First-principles data

A Pd-on-Pt substitution in Mo$_{5}$RuPtAl [#25] (1 in 4) was studied in DFT-HSE06, where its density of electronic states g(E) within roughly 0.4 eV on either side of the Fermi level equals 0.450 states/eV per atom.

ZrNbSb [#62] was studied in DFT-HSE06, where its density of electronic states g(E) within roughly 0.4 eV on either side of the Fermi level equals 0.375 states/eV per atom.

MgMo$_{2}$Si$_{2}$ [#127] was studied in DFT-PBEsol, where its density of electronic states g(E) within roughly 0.4 eV on either side of the Fermi level equals 0.262 states/eV per atom.

Within HISS, Ti$_{6}$NO [#148] is found to have a density of electronic states g(E) within roughly 0.4 eV on either side of the Fermi level of 0.327 states/eV per atom.

Within MS-B86bl, a neutral S vacancy (site 5 of 6) in HfTaSnS$_{6}$ [#156] (36-atom cell) is found to have a density of electronic states g(E) within roughly 0.4 eV on either side of the Fermi level of 0.193 states/eV per atom.

Within DFT-PBEsol, MgZnSn [Cmc21] (remark: doubtful) is found to have a density of electronic states g(E) within roughly 0.4 eV on either side of the Fermi level of 0.256 states/eV per atom.

A neutral Nb vacancy (site 1 of 2) in TiNb$_{2}$WAl$_{12}$ [#35] (48-atom cell) was studied in HSEsol, where its density of electronic states g(E) within roughly 0.4 eV on either side of the Fermi level equals 0.179 states/eV per atom.

Within DFT-r2SCAN, a Pb-on-Ge substitution (site 2 of 3) in LaYRh$_{2}$Ge$_{4}$ [#12] (1 in 16) is found to have a density of electronic states g(E) within roughly 0.4 eV on either side of the Fermi level of 0.392 states/eV per atom.

WAl$_{5}$ [#182] was studied in TM, where its density of electronic states g(E) within roughly 0.4 eV on either side of the Fermi level equals 0.196 states/eV per atom.

Within HSEsol, a neutral Bi vacancy (site 3 of 3) in Ge$_{4}$Bi$_{3}$InTe$_{10}$ [#6] (36-atom cell) is found to have a density of electronic states g(E) within roughly 0.4 eV on either side of the Fermi level of 0.272 states/eV per atom.

A Ge-on-Bi substitution in LaBiRu$_{2}$O$_{6}$ [#146] (1 in 4) was studied in optB88-vdW (remark: doubtful: the average over energy may be far from the value at the Fermi level itself, and can even change the other way), where its density of electronic states g(E) within roughly 0.4 eV on either side of the Fermi level equals 0.743 states/eV per atom.

Neutral antisite Sr on the Al sublattice in Sr$_{3}$NbAl$_{2}$O$_{9}$ [#164] (45-atom cell) was studied in DFT-r2SCAN, where its density of electronic states g(E) within roughly 0.4 eV on either side of the Fermi level equals 0.359 states/eV per atom.